DFT results

monoclinic PbRuO3 (#11), at 2 GPa by HSE06+D3 -> maximum first-shell Pb–neighbour separation r_max 2.407 Å, relative volume variation -2.377 %
monoclinic Ag2HgPbS2Te2 (#5), +1% uniaxial strain along [010] by r²SCAN -> maximum first-shell Pb–neighbour separation r_max 2.899 Å, avg. transverse strain εT -0.418 %
orthorhombic CsPbBr3, -2% uniaxial strain along [001] by r²SCAN -> maximum first-shell Pb–neighbour separation r_max 3.220 Å, avg. transverse strain εT 0.647 %
monoclinic PbZrO3 (#11), -1.2% uniaxial strain along [010] by HSE -> maximum first-shell Pb–neighbour separation r_max 2.324 Å, avg. transverse strain εT 0.256 %
monoclinic K2PbCd2Te4 (#12), -1% uniaxial strain along [100] by HSE -> maximum first-shell Pb–neighbour separation r_max 3.770 Å, avg. transverse strain εT 0.164 %
PbS (Cmcm) by r2SCAN+rVV10 -> maximum first-shell Pb–neighbour separation r_max 2.975 Å
orthorhombic Pb2Zn2S3Te (#38) by HSE -> maximum first-shell Pb–neighbour separation r_max 3.397 Å
Nb5Pb (Cmmm), +1% biaxial strain in the (010) plane by r²SCAN -> maximum first-shell Pb–neighbour separation r_max 3.533 Å, ε⊥ (normal to the (010) plane) -1.005 %
orthorhombic PbSnSe2 (#38) by r2SCAN+rVV10 -> maximum first-shell Pb–neighbour separation r_max 3.054 Å
monoclinic PbGe3O8 (#12), +0.8% uniaxial strain along [010] by r²SCAN -> maximum first-shell Pb–neighbour separation r_max 2.137 Å, avg. transverse strain εT -0.295 %
triclinic Pb4H6Cl10Si4 (#2), at 1.5 GPa by HSE06+D3 -> maximum first-shell Pb–neighbour separation r_max 1.760 Å, relative volume variation -17.19 %